Within DFT (r2SCAN), SnP7 [P21/c] is found to have an average electron effective mass of 0.75 m_0. Ra3Am2O5Te [Pmmm] was studied in DFT (r2SCAN), where its ΔE_hull equals 4 meV/atom, its E_coh equals 5.08 eV per atom, its D_calc equals 8.86 g/cm³ and its E_form (SOC) equals -2.810 eV per atom.